Simulation summary

With a mean-field microkinetic model on optB88-vdW//rev-vdW-DF2 (worse than guessing on published processes), we obtain for thermal ALD of NiSi on Ni/Si-terminated NiSi(111) from Ni(dmap)2, then Si2Cl6, then H2 (doses: 10 Pa for 2 s then 100 Pa for 10 s then 100 Pa for 10 s, with 5 s purges, dmap: 1-dimethylamino-2-propoxide) (remark: this model missed its lab check; the precursor already loosens a ligand as it lands; the model has no sink for the precursor's carbon, so any that stays limits growth; saturation is unsure, as dense layers rebuild the surface; no growth of NiSi, with solid C favoured; that may be false, as this functional puts deposition too far uphill) a net growth per cycle of nickel at a deposition temperature of 200 °C of 0.0097 atoms/nm². With a mean-field microkinetic model on RPBE//rev-vdW-DF2 (worse than guessing on published processes), we obtain for the Ni(acac)2–HI–H₂ thermal ALD process for Ni on Ni(111) (doses: 10 Pa for 2 s then 100 Pa for 10 s then 100 Pa for 10 s, with 5 s purges, acac: acetylacetonate) (remark: this model missed its lab check; the model has no sink for the precursor's carbon, so any that stays limits growth; etching; that may be false, as this functional puts deposition too far uphill) a net growth per cycle of nickel at a deposition temperature of 200 °C of -2.1 atoms/nm², a net growth per cycle of nickel at a deposition temperature of 300 °C of -350 atoms/nm² and a net growth per cycle of nickel at a deposition temperature of 400 °C of -2100 atoms/nm².